First-principles data

compound; space group; system; functional; remark; result
amorphous Al2O3 on amorphous In3GaZn2O8; -; "O atom (bonded to 1 H at 0.97 Å and 2 Al at 1.79 to 1.85 Å; bonded to the added H; 3.8 Å into the amorphous Al2O3 from the interface) at an O vacancy with added H (charge +3; 4.7 Å into the amorphous Al2O3 from the interface) in a stack"; r2SCAN ΔSCF on HSE06 geometries; "atoms' shifts narrowly missed their lab check; one small model of the interface; includes a wider rearrangement of the stack; atoms move off their sites; the passivant doesn't stay bonded at the defect"; O 1s chemical shift from the average binding energy in the bulk-like region of the amorphous Al2O3 in the absence of the defect 2.47 eV
Nb2N; P-31m, no. 162; substitutional tin on the nitrogen site, the lowest of the inequivalent sites, rich limits set by the pure elements or spontaneous vacancies, ignoring other compounds; PBEsol on r2SCAN geometries; not checked against measurements; "Sn impurity formation energy in the Nb-rich limit, referenced to bulk Sn 6.13 eV; Sn impurity formation energy in the N-rich limit, referenced to bulk Sn 9.34 eV"
Al2O3/Al0.25Ga0.75N(0001); -; "N dangling bond (backed by three Al) (charge 0; spin moment 1 μB; 1.3 Å into the Al0.25Ga0.75N from the interface at the N face (000-1) of Al0.25Ga0.75N; nearest its centre are N at 0.0 Å, Al at 1.9 Å and Al at 1.9 Å) in a stack"; PBEsol on HSE06 geometries; "atoms' shifts narrowly missed their lab check; one small model of the interface; the glass has partly ordered"; "defect-induced initial-state N 1s binding-energy shift averaged over 5 atoms 3.2 Å from the defect center -0.02 eV; initial-state O 1s binding energy shift due to the defect, for a single atom 3.3 Å from the defect centre -0.11 eV; initial-state O 1s binding energy shift due to the defect, for a single atom 3.4 Å from the defect centre -0.11 eV; initial-state Ga 2p binding energy shift due to the defect, for a single atom 3.6 Å from the defect centre -0.01 eV"
monoclinic ZrO2; P2_1/c, no. 14; substitutional niobium on the zirconium site next to substitutional strontium on the zirconium site, charge -2, spin 1/2, about C1 symmetry, nucleus: Zr with 7 O at 1.99 to 2.31 Å, 3.92 Å from the atom with the most spin; r2SCAN on HSE06 geometries; "hardly checked against measurements for such a metal; the isotropic part is numerically unsure by about 3 MHz; the isotropic part lacks core polarization; in a test radical the isotropic part was over 25% off the all-electron value"; isotropic hyperfine parameter a for zirconium-91 4.57 MHz
dissociative step Si2Cl6* → 2 SiCl3* on the Si-terminated TaSi2(10-12) slab precovered to 7.9 Cl nm⁻²; -; 1.53 nm² cell; rev-vdW-DF2; "this method missed its lab check on clean surfaces' barriers; the barrier may be too high, as the path starts above the reactants' lowest state; the surface itself rearranges; counts from the reactant's rearranged layer; the top may be too high, as its layer is in a higher form than the reactant's; may include a further rebuilding of the surface; DFT didn't follow the whole path"; "ETS relative to the gas-phase reactant 2.25 eV; TS energy shift, covered minus clean surface, gas-referenced 2.16 eV"
amorphous Ta2O5 with 4.7 OH per nm²; -; "reaction O-Ti(NMe2)3* + H2O → O-Ti(NMe2)2(OH)* + HNMe2 (co-reactant's ligand exchange; following O-H* + Ti(NMe2)4 → O-Ti(NMe2)3* + HNMe2; the grafted Ti is bonded to two O and one OH of the surface), 1.27 nm² cell"; r2SCAN+rVV10; one patch of a glass that a learned potential made; zero-point vibrational contribution to ΔE_ads in the pre-reaction state 0.11 eV
Ni; Fm-3m, no. 225; iodine interstitial migration, ferromagnetic, at rest I takes a site of Ni and pushes that atom out; RPBE + harmonic transition-state theory; "not checked against measurements; the lowest interstitial has a host atom off its site, which may take a high barrier to reach; in the undisturbed crystal it would dissolve less, bind to vacancies more strongly and perhaps move faster; the small cell strains the interstitial, raising its energy; the small cell strains the saddle, raising its energy; most of the impurity would be trapped at vacancies, so a measured diffusivity would be lower"; "base-10 logarithm of the diffusivity D (m²/s) at 100 °C -17.1; base-10 logarithm of the diffusivity D (m²/s) at 400 °C -13.0; base-10 logarithm of the diffusivity D (m²/s) at 800 °C -11.1; effective activation energy of diffusivity, −kB d(ln D)/d(1/T), at 400 °C 0.67 eV; log₁₀ of the diffusivity prefactor in m²/s at 400 °C -8.0"
Si(111), with one OH on each top Si atom; -; ordered monolayer of the silanetriol C10H7F17O3Si (O-H* + R-Si(OH)3 → O-Si(OH)2R* + H2O, R = 1H,1H,2H,2H-perfluorodecyl), 2.61 molecules per nm², 1 per cell; rev-vdW-DF2; the silanes aren't cross-linked; "n(gauche) for the tail bonds 0 per cell; mean number of adsorbate–substrate bonds 1 per molecule; adsorbate silicon to surface oxygen bond length 1.62 angstrom"
the aqueous conversion of [Sc(C3H3O4)(H2O)5]²⁺ (pentagonal bipyramidal, singlet, ligand bound by 2 carboxyl O, protonated at carboxyl O) to [Sc(C3H3O4)(H2O)4]²⁺ (octahedral, singlet, ligand bound by 2 carboxyl O, protonated at carboxyl O); -; "balanced by liquid water; ligand, in any protonation state: malonate"; r2SCAN-D4/SMD//B3LYP-D4 with no outer waters; not checked against measurements; ΔG° at 25 °C 12.0 kJ mol⁻¹
gas-phase protolysis MoH(NH2)Cp2 + NH3 → Mo(NH2)2Cp2 + H2; -; -; PW6B95-D3(BJ)//ωB97X-D3(BJ); the same calculation in ωB97M-V missed its lab check on transition metals' reaction enthalpies; ΔH of reaction at 298 K 55.0 kJ mol⁻¹
zinc-blende ZnSe; F-43m, no. 216; zinc monovacancy next to hydrogen at an interstitial site, charge -1, C3v symmetry, local vibrational mode: the 2nd highest of 2, a bend or wag of H across its bond to Se, 2-fold degenerate; RPBE at r2SCAN's lattice; -; harmonic frequency calculated in the 64-atom host supercell with one k-point 482 cm⁻¹
hydroxylated monoclinic HfO2(-111), with 2.3 terminal OH, 2.3 bridging OH and 2.3 H2O per nm²; -; reaction O-H* + Zr(NMe2)4 → O-Zr(NMe2)3* + HNMe2 (first ligand exchange), 1.31 nm² cell; ωB97M-V//r2SCAN+rVV10; "r2SCAN+rVV10 missed its lab check on barriers; a barrierless path may exist; other bonds change too"; "energy barrier measured from the adsorbed state 0.03 eV; saddle-point energy relative to the separated reactants -1.66 eV; reverse barrier height with respect to the products in their adsorbed state 0.36 eV"
amorphous InGaZnO_x (In/Ga/Zn molar ratio 1/1/2); -; "O atom (neighbours In at 2.04 Å (which has 5 O), In at 2.12 Å (6 O), In at 2.23 Å (6 O), Zn at 2.25 Å (5 O); 3.05 Å from the defect) at an O vacancy (charge +2; the missing O was bonded to 2 In, 1 Ga and 1 Zn; nearest metals In at 2.3 Å, Zn at 2.5 Å, Ga at 2.8 Å, In at 2.8 Å and Ga at 3.0 Å)"; LAK with a full core hole on r2SCAN geometries; "such values missed their lab check; a learned potential made the glass"; "O K-edge onset energy relative to that of the same atom in the defect-free cell -0.44 eV; O K-edge XAS spectral centroid relative to that of the same atom in the absence of the defect 0.05 eV"
slab model of the tetragonal Hf0.5Zr0.5O2 (100) surface (P42/nmc, free-standing, 8 cation layers); -; indexed on a 3.6 × 3.6 × 5.2 Å cell, Hf and Zr in alternate planes, with 3 HF taken up on each face per 37 Å² cell; one-shot HSE06 on r2SCAN+rVV10 orbitals and geometries; "not checked against measurements; it may have no barrier to the lower form; sensitive to the arrangement of H; only metastable; the k-mesh can miss a band edge"; "E_vac − E_VBM at the surface with the higher E_vac 8.51 eV; E_vac − E_VBM at the surface with the lower E_vac 8.00 eV; electron affinity χ on the side with the higher vacuum level 2.89 eV; electron affinity relative to the lower of the film's two vacuum levels 2.38 eV; calculated energy gap (counting any surface states) 5.62 eV"
NH2NH on Cl-precovered Mo(321) (7.2 Cl/nm²); -; 1.11 nm² cell; RPBE//rev-vdW-DF2; the same calculation in rev-vdW-DF2 missed its lab check on clean surfaces; "formation energy (reference species: NH3(g), H2(g)) 1.33 eV; change in adsorption energy relative to the clean surface (positive = weaker binding) 0.80 eV"
substitutionally Nb-doped MgZnO2 (Pmc21, 12.5% of Zn sites, 2.6×10²¹ cm⁻³); -; ordered alloy, periodic array of neutral dopants, at the undoped r2SCAN lattice, site symmetry m, no spin-orbit coupling; HSE06 on r2SCAN geometries; "not checked against measurements; the host is distorted throughout the cell; another form is close in energy, and other methods may prefer it"; "mean energy of the minority-spin Nb d level in the conduction band relative to the VBM 6.61 eV; E_min − E_VBM of the minority-spin Nb d level in the conduction band 6.01 eV; upper edge of the minority-spin Nb d resonance in the conduction band relative to the VBM 7.09 eV; occupancy of the minority-spin Nb d level in the conduction band 0.0 %; Nb-projected weight of the minority-spin Nb d level within the conduction band 65 %"
a 5-atom Mn cluster on bare WC(0001), ending in W; -; lowest form found, unreacted with the surface; PBEsol; "the same calculation in r2SCAN+rVV10 missed its lab check; a cluster changed between flat and heaped in this method"; "cluster binding energy per atom vs. separated adatoms on the surface (positive = bound) 0.41 eV; adatom detachment energy (one atom, final state an isolated adatom) 0.70 eV; energy released per atom on forming the adsorbed cluster from free gas-phase atoms (positive if exothermic) 3.90 eV; fragmentation energy into adsorbed clusters of 3 and 2 atoms 0.81 eV"
diffusion of the pair of substitutional Zn and a vacancy on Ni sites along the Σ5 (310)[001] symmetric tilt grain boundary in CsCl-type NiAl; -; -; r2SCAN; "not checked against measurements; a lower path may exist"; "migration barrier along [001] 1.47 eV; migration barrier along [1-30] 3.65 eV; lowest-direction migration energy relative to bulk -1.36 eV; migration barrier in the easiest direction minus the bulk's, plus the segregation energy -2.48 eV"
Si-H bond oxidation by H2O2 together with HF in water, with the Si(SiH3)2(OH)-H cluster representing silicon; -; 3 further explicit waters, etchant at 1 mol/L, its parts already together, multistep oxidation; ωB97M-V/C-PCM//B3LYP-D4; "this method missed its lab check; the change with temperature is unreliable"; log10(k_Eyring/s⁻¹) per bond at 80 °C with 1 mol/L pre-associated etchant -6.6
F-terminated amorphous SiO2 (4.1 F nm⁻²); -; N atom (bonded to 2 C and Hf, and to Si of the surface) of intact adsorbed Hf(NEt2)4, coverage 0.69 per nm²; r2SCAN ΔSCF on r2SCAN+rVV10 geometries; "its lab check passed, but had no case like this; one small patch, and a learned potential made the glass; the surface is metastable, as it has a lower form"; BE(N 1s) relative to E_vac of the surface prior to adsorption (single-line experimental calibration) 404.72 eV
bare a-Al2O3; -; reacted ZrCl4 (split into Cl3Zr (on Al and O) and Cl (on Al)), coverage 0.90 per nm²; r2SCAN on r2SCAN+rVV10 geometries; "one small patch, and a learned potential made the glass; other products may be lower"; adsorption-induced vacuum level shift ΔE_vac (relative to the surface without adsorbate) -0.03 eV
MgO; Fm-3m; Pd on Mg's site, neutral, 2 unpaired electrons, 1e20 defects/cm³; PBEsol (partly with r2SCAN force constants) + T-matrix and Boltzmann transport; "the same calculation in r2SCAN missed its lab check; leaves out scattering by the defect's spin or reorientation"; "phonon heat conductivity at a temperature of 200 K 58.4 W m-1 K-1; phonon heat conductivity at a temperature of 400 K 31.5 W m-1 K-1; phonon heat conductivity at a temperature of 600 K 20.8 W m-1 K-1"
cation-codoped polar orthorhombic ZrO2 containing La (6.25% of cation sites) and Mo (3.12% of cation sites); -; stress-free, one quasi-random Zr29La2MoO64 cell, uniform polarization reversal through the tetragonal structure; r2SCAN+rVV10; not checked against measurements; "energy barrier for polarization reversal 21.0 meV per formula unit; energy of the polarization-reversed state with respect to the starting state, for a fixed dopant arrangement -11.1 meV per formula unit; spontaneous polarisation along c, taken as half the switched charge 50.2 μC cm⁻²"
interstitial H defect in the near-interface region of an amorphous SiO2/monolayer MoS2 stack; -; 0.4 Å into the monolayer MoS2 from interface 2, bonded to 1 O at charge +1, bonded to 1 S at charge -1; HSE06+D3(BJ); one site in one model; "net magnetic moment (spin only) in charge state -1 0.00 Bohr magnetons; nearest-neighbour distance of the H atom (H–S), q = -1 1.394 angstrom; IAO atomic charge of H for the defect in charge state -1 0.02 e"